Simulation summary

| compound | method | energy from the start [eV] |
|---|---|---|
| Si: the Si(001) surface with 1 Br, 1 Cl and 2 H added, structure 2938a1 | r2SCAN meta-GGA | -1.72 |